First-principles data

With DFT-r2SCAN, we obtain for Co8AlB3 (P422) an electronic DOS in a window of about ±0.4 eV centered on the Fermi energy of 0.715 states/eV per atom, a spin polarization near EF of -64.39 %, a max. atomic spin moment ms of 1.455 μ_B and an alloy formation enthalpy from the I4/mcm parent compounds Co2B and Co2Al of 51.51 meV per atom.

Calculations on Ge replacing C (GeC) in Mo3Al2C (P4132) (1 in every 4 substituted) with DFT-r2SCAN yield an electronic DOS in a window of about ±0.4 eV centered on the Fermi energy of 0.584 states/eV per atom.

With DFT-r2SCAN, we obtain for In2Al (C2/c) (remark: doubtful) an electronic DOS in a window of about ±0.4 eV centered on the Fermi energy of 0.395 states/eV per atom.

With vdW-DF, we obtain for ordered Hf0.5Zr0.5Cr2 (F-43m) an electronic DOS in a window of about ±0.4 eV centered on the Fermi energy of 0.821 states/eV per atom.

Calculations on Ca2Zn4GeSi3 (P-4m2) with MS-PBEl yield an electronic DOS in a window of about ±0.4 eV centered on the Fermi energy of 0.187 states/eV per atom.

Calculations on LaCuO3 (R-3c) with r²SCAN+SOC yield an electronic DOS in a window of about ±0.4 eV centered on the Fermi energy of 0.238 states/eV per atom.

With DFT (LDA), we obtain for Pb replacing Ti (Pb_{Ti}) (site 1 of 6) in Ti6V2CN3 (Cm) (1 in every 18 substituted) an electronic DOS in a window of about ±0.4 eV centered on the Fermi energy of 0.667 states/eV per atom.

Calculations on B2 PdCu (Pm-3m) with r²SCAN+D3(BJ) (remark: doubtful: the average over energy may be far from the value at the Fermi level itself, and can even change the other way) yield an electronic DOS in a window of about ±0.4 eV centered on the Fermi energy of 1.014 states/eV per atom.

Calculations on Zn replacing Al (ZnAl) (site 1 of 2) in Ga3AlN3As (Cm) (1 in every 4 substituted) with DFT-PBEsol (remark: doubtful: it relaxed to a cell whose proportions differ from the given one's by over 8%) yield an electronic DOS in a window of about ±0.4 eV centered on the Fermi energy of 0.051 states/eV per atom.

With DFT-HSE06, we obtain for Al replacing Si (AlSi) in Sc5SiS4 (I4/m) (1 in every 4 substituted) an electronic DOS in a window of about ±0.4 eV centered on the Fermi energy of 0.329 states/eV per atom.

Calculations on Hf6Zn5CoN2 (Ima2) (middle one of the dopant pairs) with DFT (LDA) (remark: doubtful: the average over energy may be far from the value at the Fermi level itself, and can even change the other way) yield an electronic DOS in a window of about ±0.4 eV centered on the Fermi energy of 0.589 states/eV per atom.

Calculations on a neutral Ge vacancy (VGe) in Mg2RhAl4Ge2 (C2/m) (36-atom supercell) with MS-PBEl yield an electronic DOS in a window of about ±0.4 eV centered on the Fermi energy of 0.262 states/eV per atom.

Calculations on the neutral Au self-interstitial (Au_{i}) in Sr2Au3Zn4Al (P-4m2) (30-atom supercell) with DFT-r2SCAN yield an electronic DOS in a window of about ±0.4 eV centered on the Fermi energy of 0.410 states/eV per atom.

Calculations on Pd6AuAg (P4/mmm) with DFT-PBEsol yield an electronic DOS in a window of about ±0.4 eV centered on the Fermi energy of 1.180 states/eV per atom.

Calculations on B2 NiMn (Pm-3m) with vdW-DF-cx yield an electronic DOS in a window of about ±0.4 eV centered on the Fermi energy of 0.762 states/eV per atom, a spin polarization near EF of -45.42 % and a max. atomic spin moment ms of 3.563 μ_B.

With r²SCAN-L, we obtain for Cd replacing Ge (CdGe) in Fe2CoGe (F-43m) (1 in every 8 substituted) an electronic DOS in a window of about ±0.4 eV centered on the Fermi energy of 0.629 states/eV per atom, a spin polarization near EF of -9.85 %, a net spin magnetisation per cell of 41.79 μ_B and a max. atomic spin moment ms of 2.664 μ_B.

With r²SCAN+SOC, we obtain for CaRhZn (Pnma) an electronic DOS in a window of about ±0.4 eV centered on the Fermi energy of 0.411 states/eV per atom.

Calculations on I substituting for Se in La4PtSeS2 (P2/m) (1 in 4) with optB88-vdW yield an electronic DOS in a window of about ±0.4 eV centered on the Fermi energy of 0.605 states/eV per atom.

With v2-sregTM, we obtain for Cu2Al3 (P-3m1) an electronic DOS in a window of about ±0.4 eV centered on the Fermi energy of 0.254 states/eV per atom.

Calculations on Mo replacing Hf (MoHf) in Sc4Hf3TaN8 (R-3m) (1 in every 6 substituted) with r²SCAN+SOC yield an electronic DOS in a window of about ±0.4 eV centered on the Fermi energy of 0.259 states/eV per atom.

Calculations on Sb substituting for Si (4-fold site) in MgLa2Zn4Si3 (C222) (1 in 9) with DFT-HSE06 (remark: doubtful) yield an electronic DOS in a window of about ±0.4 eV centered on the Fermi energy of 0.283 states/eV per atom.

Calculations on the neutral La self-interstitial (La_{i}) in La9In3N2 (P-3m1) (28-atom supercell) with HISS yield an electronic DOS in a window of about ±0.4 eV centered on the Fermi energy of 0.599 states/eV per atom.

Calculations on ZrTi5Fe4Cu2 (I4/mmm) with DFT-r2SCAN yield an electronic DOS in a window of about ±0.4 eV centered on the Fermi energy of 0.700 states/eV per atom and an alloy formation enthalpy from the P4/mmm parent compounds Zr3Fe2Cu and Ti3Fe2Cu of 37.02 meV per atom.

With r²SCAN-L, we obtain for a neutral W vacancy (VW) in K3WS4 (I-43m) (32-atom supercell) (remark: doubtful: the average over energy may be far from the value at the Fermi level itself, and can even change the other way) an electronic DOS in a window of about ±0.4 eV centered on the Fermi energy of 0.448 states/eV per atom.